| Crystal | Symmetry | Case | Theory | Near-Fermi-level density of states (DOS, window half-width ≈ 0.4 eV) [states/eV per atom] |
|---|---|---|---|---|
| L10 TiAl | - | - | HSE06 | 0.588 |
| YRh3P | I4mm | Co substituting for Rh (12-fold site), 1 in 15 | HSE06 | 0.408 |
| ullmannite (NiSbS) | - | Ge-on-Sb substitution, substitution level 1/8 | PBEsol | 0.453 |
| Sr$_2$PtCu$_3$As$_4$ | P$\bar{4}$m2 | - | HSE12s | 0.329 |